Calculated properties

Formula & System & Functional & Result \\
\hline
one carbon atom incorporated on the titanium sublattice of TiSi at 3.1 Å below the Si/Ti-terminated (210) face & cell axes ordered b < c < a, C displaced from the lattice site after relaxation & rev-vdW-DF2 & perpendicular height of carbon measured from the outermost atoms of the clean surface -1.90 Å; C off-centering distance 1.73 Å; shortest C–Si distance 1.92 Å; shortest C–Ti distance 2.04 Å; AIM atomic charge q_C -1.91 e; max. host atom displacement 0.29 Å \\
TS for inward diffusion of C at W(100) & carbon coverage 1.2 nm⁻², connecting the most favorable sites at most 2.15 Å and 2.15–4.3 Å beneath the surface & rev-vdW-DF2 & perpendicular height of carbon measured from the outermost atoms of the clean surface -4.55 Å; shortest C–W distance 1.99 Å; AIM atomic charge q_C -1.36 e \\
C at a subsurface interstitial site of Al-terminated Al$_{3}$Ti(110) & 1.4 C atoms/nm², lowest-energy site within 2.15 Å below the surface & rev-vdW-DF2 & perpendicular height of carbon measured from the outermost atoms of the clean surface -2.56 Å; shortest C–Al distance 2.02 Å; shortest C–Ti distance 2.02 Å; AIM atomic charge q_C -2.69 e \\